Computed values

Crystal & System & Method & Remark & Result \\
\hline
a-SiO2 with 4.1 F atoms/nm² & etch step (*O)SiF3 + CF2(g) → SiF3-CF2-*O (CF2 inserting into the Si-O back bond; once the site has reacted with 1 HF), at a site with one Si that starts bonded to F at 1.56, F at 1.57, F at 1.57 and O at 1.61 Å, whose 1.61 Å bond breaks, 1.45 nm² cell & r2SCAN+rVV10 & one patch of a glass that a learned potential made; one site of one small amorphous model; the surface is metastable, as it has a lower form & ZPE correction to the activation energy from the adsorbed state 0.06 eV; ZPE(TS) − ZPE(separated reactants) 0.08 eV; change in zero-point energy upon adsorption, before reaction 0.02 eV; ΔZPE of reaction, from isolated reactants to product 0.12 eV \\
hydrogen-covered silicon (110) surface & reaction Ge2H6(g) + H* → GeH3* + GeH4(g) (exchange with a surface group; the molecule's Ge atom gives one of its own H atoms to the leaving group, and takes the surface's) at a surface Si atom, slab model with a 1.25 nm² lateral cell & r2SCAN+rVV10 & - & zero-point energy correction to the activation energy from the adsorbed state -0.08 eV; ΔZPE of the transition state relative to the separated reactants -0.07 eV; change in zero-point energy on adsorption, before reaction 0.02 eV; zero-point energy correction to the reaction energy from the separated reactants to the separated products -0.02 eV \\
clean Si(001)-2×1, with its top three layers of Ge & reaction AsH3(g) → AsH2* + H* (dissociative adsorption) at the two atoms of one dimer (bare Ge and bare Ge), 2.36 nm² cell & r2SCAN+rVV10 & - & zero-point energy correction to the activation energy from the adsorbed state -0.09 eV; ΔZPE of the transition state relative to the separated reactants -0.03 eV; change in zero-point energy on adsorption, before reaction 0.06 eV; ΔZPE of reaction (separated reactants → product) 0.04 eV \\
Ru(0001), with a quarter layer of O in hcp hollows (2×2) & reaction AlMe3 → AlMe2* + Me* (dissociative adsorption), 1.01 nm² cell & r2SCAN+rVV10 & the saddle covers only a later part of the step & ΔZPE of the activation barrier, relative to the path's initial state -0.01 eV; ΔZPE of the transition state relative to the separated reactants 0.07 eV \\
Ge(100)-(2×1), with one Cl on each dimer atom & etch step (*Ge)2GeCl2 → the surface without it + GeCl2(g) (GeCl2 leaving; once the site has reacted with 1 HCl), 1.28 nm² cell & r2SCAN+rVV10 & includes the strain of a crowded layer & zero-point correction to the activation barrier -0.06 eV; ZPE(separated products) − ZPE(reactants) -0.07 eV \\
otherwise H-covered 4H-SiC(0001) with bilayer steps & reaction SiH3CH3(g) → SiH2CH3* + H* (dissociative adsorption; SiH2CH3 goes to the C atom and H to the Si atom) at an atom of a step's edge and a top atom bonded to it (bare C and bare Si), 2.62 nm² cell & r2SCAN+rVV10 & - & zero-point energy correction to the activation energy from the adsorbed state 0.00 eV; ΔZPE of the transition state relative to the separated reactants 0.05 eV; change in zero-point energy on adsorption, before reaction 0.05 eV; ΔZPE of reaction (separated reactants → product) 0.12 eV \\
clean (10-10) face of GaN & reaction GeH4(g) → GeH3* + H* (dissociative adsorption; GeH3 goes to the N atom and H to the Ga atom) at two bonded surface atoms (bare Ga and bare N), slab model with a 1.32 nm² lateral cell & r2SCAN+rVV10 & - & zero-point energy correction to the activation energy from the adsorbed state 0.00 eV; ΔZPE of the transition state relative to the separated reactants 0.02 eV; change in zero-point energy on adsorption, before reaction 0.03 eV; ΔZPE of reaction (separated reactants → product) 0.05 eV \\
AlN(10-10), with one NH2 on each top Al and one H on each top N & reaction N-AlMe2* + NH3 + NH3 → N-AlMe(NH2)* + CH4 + NH3 (co-reactant's ligand exchange; following N-H* + AlMe3 → N-AlMe2* + CH4; the grafted Al is bonded to one N and one NH2 of the surface), 0.93 nm² cell & r2SCAN+rVV10 & - & zero-point energy correction to the activation energy from the adsorbed state -0.09 eV; ΔZPE of the transition state relative to the separated reactants 0.07 eV; zero-point correction to the co-adsorption energy of both molecules before reaction 0.16 eV; zero-point energy correction to the reaction energy from the separated reactants to the separated products 0.01 eV \\